DFT results

DFT (LDA) predicts that a (010)-oriented surface of ordered Cs0.4Li0.6I (C2/m) (9.3 Å thick film) (remark: doubtful: it includes the strain energy of another functional's geometry) has a surface formation energy of 0.2 J/m^2.

DFT (LDA) gives a neutral vacancy on the Ca sublattice in CaSiN2 (I-42d) (64-site supercell) a net spin magnetic moment per cell of 1.995 μB and a largest single-site spin moment (m_max) of 0.160 μB.

hybrid DFT (HSE06) gives Na3NbSe4 (I-43m) a ΔHf of -1.1 eV atom⁻¹.

r2SCAN+rVV10 predicts that a (110)-oriented surface of V2MoCr (P4/mmm) (8.4 Å thick film) has a surface formation energy of 3.2 J/m^2.